| Formula | Space group | Method | Remark | Result |
|---|---|---|---|---|
| Sc3Zr3NiTe2 | P-62m | DFT-r2SCAN | - | width of the hyperbolic region 0.00 eV; average interband ε₂ between 800 and 2500 nm 33 |
| CuZn2Ga | P4/mmm | DFT-r2SCAN | - | number of 4p electrons per gallium atom in filled states 3.0; centroid of the occupied Ga 4p PDOS (E_F = 0) -4.29 eV |
| WPd6In | P4/mmm | DFT-r2SCAN | metallic, and in good metals electrons carry most of the heat | B/G 2.48; longitudinal speed of sound 4.81 km s⁻¹; transverse sound velocity 2.46 km s⁻¹; average sound velocity 2.76 km s⁻¹; T_D 330 K; amorphous limit of the lattice thermal conductivity 0.87 W/(m·K) |
| Ta3VIr4 | P2/m | DFT-r2SCAN | - | modulus of rigidity 122 GPa; E-modulus 321 GPa; Poisson's ratio 0.32; ρ_calc 18.4 g/cm3; B 289 GPa; universal elastic anisotropy index 0.71 |
| CsCuAmS3 | Cmcm | r2SCAN+rVV10 | - | theoretical band gap 0.00 eV |
| Y5Sb4S | I4/m | r2SCAN+rVV10 | - | imaginary dielectric function ε_2 (interband only) at 0.5 eV 3.2; imaginary dielectric function ε_2 (interband only) at 0.75 eV 1.4; imaginary dielectric function ε_2 (interband only) at 1 eV 1.6; imaginary dielectric function ε_2 (interband only) at 1.25 eV 5.8; imaginary dielectric function ε_2 (interband only) at 1.5 eV 7.2; imaginary dielectric function ε_2 (interband only) at 2 eV 9.8 |
| K4SnAs2F14 | P-1 | DFT-r2SCAN | - | electron mass 4° off the [10−1] direction 1.4 m0; electron mass 12° off the [101] direction 2.0 m0; m_e* at 6° from the (010) plane normal 19 m0 |
| Tl2InAlF6 | R-3 | r2SCAN shifted to the HSE06 gap | - | n_⊥c (λ = 589 nm) 1.90; refractive index along the c axis at 589 nm 2.05 |
| Sr3LaBiCu2HgO10 | P1 | r2SCAN+U | - | number of 5d electrons per lanthanum atom in filled states 1.2; centroid of the occupied La 5d PDOS (E_F = 0) -3.54 eV; number of 4f electrons per lanthanum atom in filled states 0.2; centroid of the occupied La 4f PDOS (E_F = 0) -2.67 eV; number of 6s electrons per bismuth atom in filled states 1.2; centroid of the occupied Bi 6s PDOS (E_F = 0) -10.10 eV |
| LiCuGeF6 | P-31c | DFT-r2SCAN | - | splitting of the top two valence bands 0.00 eV |
| Pb2CoNpO8 | Cmmm | r2SCAN+U | - | EFG tensor eigenvalue V_zz for Pb 19.1 ×10²¹ V/m²; Pb quadrupolar asymmetry parameter η_Q 0.81; EFG tensor eigenvalue V_zz for Co -7.72 ×10²¹ V/m²; Co quadrupolar asymmetry parameter η_Q 0.28; Co NQCC (absolute value) 78.4 MHz; highest pure quadrupole resonance frequency of cobalt 16.7 MHz |
| C21H14BrFO2S | P-1 | r2SCAN+rVV10 | - | mean Bader charge on carbon atoms 0.04 e; mean Bader charge on hydrogen atoms 0.07 e; mean Bader charge on oxygen atoms -1.24 e; mean Bader charge on sulfur atoms 1.43 e; mean Bader charge on bromine atoms -0.12 e; mean Bader charge on fluorine atoms -0.69 e |
| Li2Ag(CO3)2 | P-1 | DFT-r2SCAN | - | T_N 3.8 K; magnetic transition temperature (MFA) 11 K; Weiss constant θ 8.0 K; energy width of the spin-wave spectrum 11 meV; speed of the fastest magnons 1.4 km s⁻¹; lowest magnon propagation speed 0.08 km s⁻¹ |
| La2ScSnO | P4/mmm | DFT-r2SCAN | - | volume 23.6 Å3/atom |
| Li6BiSb | R-3m | r2SCAN with spin–orbit coupling | - | r2SCAN band gap with spin-orbit coupling 0.39 eV |
| C5H7Cl2N5 | Pnma | DFT-HSE06 | - | theoretical band gap 3.81 eV |
| Sr2VN3 | Cmcm | DFT-HSE06 | - | theoretical band gap 1.79 eV |
| NbPdPtAl | P4mm | DFT-r2SCAN | - | resistivity × MFP, worst axis 14.9 ×10⁻¹⁶ Ω m² |
| TiMo3B4 | Amm2 | DFT-r2SCAN | - | modulus of rigidity 208 GPa; E-modulus 507 GPa; Poisson's ratio 0.22; ρ_calc 7.67 g/cm3; B 300 GPa; universal elastic anisotropy index 0.09 |
| NiMn(PO4)2 | P21/m | r2SCAN+U | - | energy above the convex hull 48 meV per atom; ρ_calc 3.95 g/cm3 |
| Y2Cu2Al | P4/mbm | DFT-r2SCAN | - | width of the hyperbolic region 0.00 eV; average interband ε₂ between 800 and 2500 nm 34 |
| PtSe | P42/m | DFT-r2SCAN | - | avg. Bader vol. (Pt) 21.0 Å3; avg. Bader vol. (Se) 18.7 Å3 |
| Sr2CaP2 | Cmc21 | r2SCAN+rVV10 | - | B/G 1.77; longitudinal speed of sound 4.84 km s⁻¹; transverse sound velocity 2.74 km s⁻¹; average sound velocity 3.05 km s⁻¹; T_D 293 K; amorphous limit of the lattice thermal conductivity 0.60 W/(m·K) |
| CdTaSbO6 | P-31c | DFT-r2SCAN | - | O NQCC (absolute value) 3.98 MHz; highest pure quadrupole resonance frequency of oxygen 1.10 MHz |